MgNSbSi (#156) (uniaxial strain ∥ [0001]: +1%) was studied in TASK, where its calculated band gap equals 1.2 eV.

Within HSE03, a sheet of CrCl3 is found to have a calculated band gap of 3.8 eV.

Within LAK, 27R-silicon carbide (+3% biaxial strain parallel to (0001)) is found to have a calculated band gap of 2.7 eV. Experiment gives unstrained SiC (α (hexagonal), P63mc) a band gap of 3.0 eV.

BaCaO6Ti2 (#123) (+4.5% biaxial strain parallel to (001)) was studied in GGA-PBEsol, where its calculated band gap equals 1.6 eV.

Within HSE06@PBE, a sheet of SnSe2 (+2.4% biaxial strain in its plane) is found to have a calculated band gap of 1.5 eV.

Within HSE06@PBE, YAgOS (P3m1) is found to have a calculated band gap of 2.0 eV.

cadmium germanium nitride (#156) (+3% (0001) biaxial strain, out-of-plane dimension fixed) was studied in GGA-PBE, where its calculated band gap equals 0.0 eV.

Within GGA-PBEsol, GeNi2Si (#11) (+2.4% biaxial strain parallel to (001)) is found to have a calculated band gap of 0.0 eV.